{"formula": "chalcopyrite CaGeN2", "xc": "r2SCANh", "calculated band gap [eV]": 4.09}
{"formula": "(001) B4 C1 Y2 surface", "sg": "#55", "xc": "the study of adsorption in HSE06+D4 (starting from r2SCAN's structures)", "adsorption energy ΔE_O calculated with HSE06+D4 [eV]": -3.192}